YGaTeO₆ (space group P3̄1c) / r2SCAN / average volume per atom 12.2 Å^3/atom
CaLa₂HfO₆ (space group P2₁/c) / r2SCAN / average volume per atom 14.5 Å^3/atom